DFT results

compound  space group  functional  elastic constant C44 [GPa]  Poisson's ratio (Hill average)  Vickers hardness (empirical estimate) [GPa]  longitudinal speed of sound in a polycrystal [km/s]  transverse speed of sound in a polycrystal [km/s]  elastic Debye temperature [K]
In2GaN3  I-4m2  PBE+D3(BJ)  88.56  0.309  9.297  5.835  3.065  419.3